Computed values

r2SCAN gives the (02-21) Al3SbTe3 surface (R3m, rhombohedral) (remark: may be polar) an E_surf of 0.42 J m-2.
r2SCAN predicts that layered α-lithium aluminate has a bulk modulus B of 156 GPa.
r²SCAN+U predicts that the (110) β-manganese dioxide surface (P4_2/mnm, tetragonal) has a work function of 7.56 eV. As measured, MnO2 (β, P42/mnm) has a work function of 5.38 eV (pyrolytic, high vacuum after heat treatment).
r²SCAN+U gives CoFeF5 (P-1, triclinic) a largest local moment of 4.06 Bohr magnetons, a net magnetization of 0.00 T and an energy gain of the FM state over the most stable alternative spin configuration of -58 meV per magnetic atom.
r2SCAN predicts that TaNb2O8 (C2/m, monoclinic) has a heat of formation of -2.78 eV/atom.
r²SCAN+U predicts that Cu3MgO4 (P-43n, cubic) has a density of 5.75 g/cm³.
r2SCAN gives the (11-1) Ru2O5 surface (C2/c, monoclinic) a work function of 6.64 eV.
r2SCAN gives the (10-14) surface of MgNi3S4 (R-3m) (remark: may be polar) an E_surf of 1.06 J m-2.
HSEsol gives CdIn4I4Br2 (P4/mnc) a magnetization M of 0.00 μB/atom.
r2SCAN predicts that TbInZrS5 (Pnma, orthorhombic) (remark: 4f moments left out) has a magnetization M of 0.00 μB/atom.
r2SCAN gives BaRuF6 (R-3) a density of 5.13 g/cm³, an energy above the lowest-energy combination of other phases of -89 meV atom⁻¹ and a cohesive energy (E_coh) of 4.62 eV/atom.
r2SCAN predicts that the (100) Mo3Mn surface (Pm-3n, cubic) has an E_surf of 2.93 J m-2.
r2SCAN predicts that InB (C2/m) has a magnetization M of 0.00 μB/atom.
r2SCAN gives CoZr3S6 (Cm) a heat of formation of -1.59 eV/atom.
r2SCAN gives the (0001) Hf2Ti5 surface (R-3m, rhombohedral) an E_surf of 1.83 J m-2.
r2SCAN gives Sc6Ge (C2/m, monoclinic) a density of 3.46 g/cm³, an energy above the lowest-energy combination of other phases of 66 meV atom⁻¹, a cohesive energy (E_coh) of 4.29 eV/atom and a density of states at the Fermi energy of 0.78 per eV per atom.